DFT results

Calculations on monoclinic CsAu2Cl2I (space group P21/m) with DD-RSH-CAM yield a theoretical direct gap Eg,dir of 3.119 eV.
Calculations on tetragonal GaAsS4 (space group I-4) (at 4.5 GPa) with PBEsol yield a theoretical direct gap Eg,dir of 1.697 eV.
Calculations on tetragonal Mn3AgAs (space group P-4m2) with HSE06 (remark: doubtful: it relaxed to a cell whose proportions differ from the given one's by over 8%) yield a theoretical energy gap of 0.0 eV.
With r2SCAN+D3(BJ)-ATM, we obtain for monoclinic ordered SnZr0.5Ti0.5S2Se2 (space group C2/m) a formation energy per atom of -1.0 eV atom⁻¹.
With r²SCAN, we obtain for rhombohedral Ge4As7N (space group R3) a ρ of 5.934 g/cc, a ⟨dNN⟩ of 2.264 Å, a unit cell dimension a of 8.623 Å, a c of 10.81 Å and a mean first-shell distance at the Ge site of 2.442 Å.
Calculations on tetragonal TiPtAuAg (space group I-4m2) with PBEsol yield a cell volume per atom of 16 A^3/atom.
With MACE-MPA-0 (machine-learned potential), we obtain for tetragonal MnFe2Co3 (space group P4/mmm) (+1.2% biaxial strain in the (110) plane) an elastic strain energy of 4.107 meV atom⁻¹ and a ⟨σ∥⟩ (tension positive) of 4.556 GPa.
With GW (G0W0 from r2SCAN), we obtain for triclinic LiSn2Cl5 (space group P1) a theoretical energy gap of 4.0 eV.
With LDA, we obtain for tetragonal HfNb2N (space group P4/nmm) (+3% biaxial strain in the (001) plane, other dimensions held) (remark: doubtful: the average over energy may be far from the value at the Fermi level itself, and can even change the other way) a density of states within about 0.2 eV of the Fermi energy of 0.745 states/eV per atom.
Calculations on orthorhombic Ta2NbMoS8 (space group Pmm2) with HSE06+D3(BJ) yield a theoretical energy gap of 0.0 eV.
Calculations on Pb2GeSiO8 (space group C2/m) (on the lattice of Sn2GeSiO8) with r²SCAN (remark: doubtful: a control may not isolate what it is meant to, or may not be quite as described) yield a theoretical direct gap Eg,dir of 1.660 eV.
With HSE06, we obtain for trigonal BaLa2Se3 (space group P-3m1) (+3.6% shear strain between [11-20] and [0001]) a theoretical energy gap of 0.0 eV.
With r2SCAN+D4, we obtain for rhombohedral CsKSe (space group R-3m) (remark: doubtful: it includes the strain energy of another functional's geometry) a formation energy per atom of -1.3 eV atom⁻¹.
With HSE06, we obtain for KTlPb2Br6 (space group R3) a theoretical direct gap Eg,dir of 3.176 eV.
Calculations on trigonal Mo2Zn (space group P-3m1) with HSE03 yield a density of states within about 0.2 eV of the Fermi energy of 0.274 states/eV per atom and a ⟨vF⟩ of 6.359 10⁵ m/s.
With Stillinger-Weber (force field), we obtain for Cd2ZnSe3 (space group Imm2) a cell volume per atom of 26 A^3/atom.